Calculated properties

GdIrCl6 in C2 was studied in r²SCAN+rVV10 shifted to the HSE06 gap, where its refractive index n for 589 nm light polarised normal to (001) equals 1.98, its refractive index along the a axis at 589 nm equals 2.03 and its real part of the refractive index for E ∥ b at 589 nm equals 2.04.

Within r²SCAN+rVV10 shifted to the HSE06 gap, FrSrSb in P4/nmm is found to have a RI at 589 nm (polarization ⊥ c) of 3.15 and a refractive index for 589 nm light polarised parallel to the c-axis of 3.58.

Within r²SCAN+rVV10 shifted to the HSE06 gap, BaSe in R3m is found to have a RI at 589 nm (polarization ⊥ c) of 2.29 and a refractive index for 589 nm light polarised parallel to the c-axis of 2.38. In the lab, BaSe (B1, Fm-3m) shows a refractive index of 2.268 (at 589 nm). In the lab, BaSe (cubic, Fm-3m) shows a refractive index of 2.268 (at 589 nm, 298 K).

SrSb2Se4 in Cmcm was studied in r²SCAN+rVV10 shifted to the HSE06 gap, where its refractive index along the a axis at 589 nm equals 4.02, its real part of the refractive index for E ∥ b at 589 nm equals 4.43 and its refractive index for 589 nm light polarised parallel to the c-axis equals 4.92.

Within r²SCAN+U shifted to the HSE06 gap, FeGaF5 in C2/m is found to have a 589 nm refractive index along an indicatrix axis inclined at 3° to b of 1.49, a n (λ = 589 nm, E at 22° to c) of 1.49 and an index of refraction at 60° to the a-axis for a wavelength of 589 nm of 1.50.

K2TlNpO5 in Immm was studied in r²SCAN shifted to the HSE06 gap, where its refractive index along the a axis at 589 nm equals 2.06, its real part of the refractive index for E ∥ b at 589 nm equals 2.09 and its refractive index for 589 nm light polarised parallel to the c-axis equals 2.02.

RbUMoO6 in Imma was studied in r²SCAN+U shifted to the HSE06 gap, where its refractive index along the a axis at 589 nm equals 2.70, its real part of the refractive index for E ∥ b at 589 nm equals 2.36 and its refractive index for 589 nm light polarised parallel to the c-axis equals 2.79.

Cu(NH3)2CO3 in P2_1/c was studied in r²SCAN+rVV10 shifted to the HSE06 gap, where its n (λ = 589 nm, E at 40° to c) equals 1.56, its index of refraction at 33° to the a-axis for a wavelength of 589 nm equals 1.72 and its real part of the refractive index for E ∥ b at 589 nm equals 1.74.

Within r²SCAN+U+rVV10 shifted to the HSE06 gap, V6O5F19 in P1 is found to have an index of refraction at 38° to the a-axis for a wavelength of 589 nm of 1.84, a n (λ = 589 nm, E at 4° to c) of 1.88 and a 589 nm refractive index along an indicatrix axis inclined at 39° to b of 1.93.

Within r²SCAN+rVV10 shifted to the HSE06 gap, C4H8N2O3 in P2_1/c is found to have a n (λ = 589 nm, E at 37° to c) of 1.51, an index of refraction at 52° to the a-axis for a wavelength of 589 nm of 1.68 and a real part of the refractive index for E ∥ b at 589 nm of 1.71.

Within r²SCAN+rVV10 shifted to the HSE06 gap, Se2Cl2 in P2_1/c is found to have a real part of the refractive index for E ∥ b at 589 nm of 2.11, a n (λ = 589 nm, E at 23° to c) of 2.12 and an index of refraction at 29° to the a-axis for a wavelength of 589 nm of 2.60.

Within r²SCAN+rVV10 shifted to the HSE06 gap, C6H6N2O3 in P-1 is found to have a 589 nm refractive index along an indicatrix axis inclined at 35° to b of 1.48, an index of refraction at 27° to the a-axis for a wavelength of 589 nm of 1.79 and a n (λ = 589 nm, E at 62° to c) of 1.97.